r2SCAN+U predicts that GdFeO4 (space group I41/amd) has a me* of 1.60 m_0.
r²SCAN gives Ba5(PO4)3F (space group P63/m) a heat of formation of -3.2 eV per atom.
r²SCAN predicts that Mo2Ru5AlB2 (space group P4/mbm) has a PDOS(EF) of molybdenum 4d orbitals per eV per atom of Mo of 0.48, a PDOS(EF) of ruthenium 4d orbitals per eV per atom of Ru of 0.22, a PDOS(EF) of aluminum 3p orbitals per eV per atom of Al of 0.055 and a PDOS(EF) of boron 2p orbitals per eV per atom of B of 0.045.
r2SCAN+rVV10 gives C4H6N2O6 (space group P-1, triclinic) an elastic tensor component C11 of 48.3 GPa, an elastic tensor component C12 of 15.8 GPa, an elastic tensor component C13 of 17.1 GPa, an elastic tensor component C22 of 39.1 GPa, an elastic tensor component C23 of 22.2 GPa and an elastic tensor component C33 of 20.9 GPa.
r2SCAN+rVV10 gives C35H30BrFN4O4 (space group P1) an energy above the ground-state hull of 239 meV/atom, an E_coh per atom of 5.10 eV per atom and a crystal density of 1.46 g/cm3.
r²SCAN predicts that Fe4IrMnSi2 (space group P-4m2, tetragonal) has a net spin moment of 1.5 μ_B/atom.
r²SCAN predicts that MgY5 (space group P4/mmm, tetragonal) has a hyperbolic window width of 0.00 eV and an average interband ε₂ between 800 and 2500 nm of 27.
r2SCAN+U+rVV10 gives Hg2MnCl6 (space group C2/m) a size of the spin moment per manganese atom with spin-orbit interaction included of 4.51 μB.
r²SCAN gives F6KRb2Sn (space group R-3m, rhombohedral) a shortest Sn–F bond length of 1.97 angstrom, a shortest K–F bond length of 2.53 angstrom and a shortest Rb–F bond length of 2.71 angstrom.
r2SCAN+U gives Cs2CuI6Pu (space group C2/m, monoclinic) a Cu quadrupolar coupling magnitude of 35.2 MHz and a position of the highest-frequency peak in the copper NQR spectrum of 18.0 MHz.
r2SCAN+rVV10 predicts that C6H11NO3S (space group C2, monoclinic) has an avg. Bader charge (C) of 0.55 e, an avg. Bader charge (H) of 0.15 e, an avg. Bader charge (O) of -1.21 e, an avg. Bader charge (N) of -1.31 e and an avg. Bader charge (S) of -0.04 e.
r²SCAN predicts that AgS2Sc4 (space group Cmcm, orthorhombic) has an unscreened intraband plasma energy of 2.32 eV, a minimum unscreened ħω_p over polarizations of 1.64 eV, an energy of the lowest plasmon mode of 12.78 eV, a localised surface plasmon Q factor (−ε1/ε2) for 633 nm light of 0.12, a total solar absorptance of an opaque surface of 49 % and a daylight transmittance of a 10 nm film of 43 %.
r2SCAN+rVV10 shifted to the HSE06 gap predicts that NaSbSn3Te5 (space group R3m, rhombohedral) has a calculated energy difference ΔE (absorption onset minus band gap) of 0.19 eV, a lowest photon energy with direct absorption coefficient α_dir ≥ 10 μm⁻¹ of 1.18 eV, a coefficient of direct absorption for 589 nm light of 93 per μm and an ideal solar cell efficiency for a 0.5 μm thick absorber with direct absorption only of 4.6 %.
r²SCAN gives C3Cr2LaY (space group Cm, monoclinic) an elastic tensor component C11 of 222 GPa, an elastic tensor component C12 of 87.7 GPa, an elastic tensor component C13 of 92.2 GPa, an elastic tensor component C22 of 196 GPa, an elastic tensor component C23 of 93.2 GPa and an elastic tensor component C33 of 232 GPa.
r2SCAN+rVV10 gives PuRb4S8Sm3 (space group R-3m, rhombohedral) an electron eff. mass (ab plane) of 6.2 m_0.
r2SCAN+rVV10 predicts that AsBa2PSi (space group Pmmn, orthorhombic) has an absorptive part of the interband relative permittivity at 3 eV of 7.1 and an absorptive part of the interband relative permittivity at 5 eV of 6.6.